formula; space group; system; method; remark; result
fluorite-type cobalt disilicide; -; substitutional Ga on the Si site (Ga_Si), 1 out of 16; DFT-PBE; -; electronic DOS in a window of about ±0.4 eV centered on the Fermi energy 0.414 states/eV per atom
trigonal CMoTi; P3m1; substitutional O on the C site (O_C), x_O = 25%; DFT-PBE; -; electronic DOS in a window of about ±0.4 eV centered on the Fermi energy 0.501 states/eV per atom
Ca2Cu6P5; Fmmm; -; rev-vdW-DF2; -; electronic DOS in a window of about ±0.4 eV centered on the Fermi energy 0.207 states/eV per atom
hexagonal Be5Sc; P6/mmm; neutral missing Be atom (v_Be) (6-fold site), cell size N_atoms = 36; DFT (LDA); -; electronic DOS in a window of about ±0.4 eV centered on the Fermi energy 0.311 states/eV per atom
orthorhombic CdPbTi2; Pmmm; substitutional Mg on the Cd site (Mg_Cd), 1 out of 8; WC; -; electronic DOS in a window of about ±0.4 eV centered on the Fermi energy 0.942 states/eV per atom
hexagonal MnNiP; P-62m; -; DFT-PBEsol; -; "electronic DOS in a window of about ±0.4 eV centered on the Fermi energy 0.646 states/eV per atom; spin polarization around the Fermi energy -47.33 %; maximum local spin moment 2.151 Bohr magnetons"
antiperovskite AlMn3N; Pm-3m; substitutional C on the N site (C_N), x_C = 12.5%; DFT-PBEsol; -; "electronic DOS in a window of about ±0.4 eV centered on the Fermi energy 0.771 states/eV per atom; spin polarization around the Fermi energy -20.17 %; cell spin magnetic moment 22.65 Bohr magnetons; maximum local spin moment 1.025 Bohr magnetons"
monoclinic NbO8Ti3; P2/m; -; GFN1-xTB (tight binding); -; electronic DOS in a window of about ±0.4 eV centered on the Fermi energy 0.331 states/eV per atom
rhombohedral Bi2FeO6Ru; R3; neutral missing Bi atom (v_Bi) (site 1 of 2), cell size N_atoms = 30; DFT-PBE; "not the ground state; doubtful"; "electronic DOS in a window of about ±0.4 eV centered on the Fermi energy 0.513 states/eV per atom; spin polarization around the Fermi energy 11.63 %; cell spin magnetic moment 8.714 Bohr magnetons; maximum local spin moment 3.552 Bohr magnetons"
tetragonal In4NP2Sb; P-4m2; -; WC; doubtful; electronic DOS in a window of about ±0.4 eV centered on the Fermi energy 0.129 states/eV per atom
trigonal CMoSiW; P3m1; neutral missing W atom (v_W), cell size N_atoms = 36; vdW-DF-cx; -; electronic DOS in a window of about ±0.4 eV centered on the Fermi energy 0.559 states/eV per atom
GeScInSe4; I-4m2; -; DFT-PBE; -; electronic DOS in a window of about ±0.4 eV centered on the Fermi energy 0.223 states/eV per atom
trigonal S3SeTaW; P3m1; -; DFT-PBE; -; electronic DOS in a window of about ±0.4 eV centered on the Fermi energy 0.358 states/eV per atom
Hf2V2GeSi; P4mm; neutral Hf vacancy (13-fold site), 24-atom cell; DFT-PBEsol; -; electronic DOS in a window of about ±0.4 eV centered on the Fermi energy 0.636 states/eV per atom
monoclinic Mo2Nb2S3Se2Te3; Pm; -; PBE+D3(BJ); -; "electronic DOS in a window of about ±0.4 eV centered on the Fermi energy 0.434 states/eV per atom; E_mix (ref. Mo4S3Se2Te3 and Nb4S3Se2Te3, both Pm) -13.81 meV atom⁻¹"
rhombohedral Ge6Si3Sn; R3m; neutral missing Ge atom (v_Ge) (site 4 of 6), cell size N_atoms = 30; DFT-r2SCAN; -; electronic DOS in a window of about ±0.4 eV centered on the Fermi energy 0.187 states/eV per atom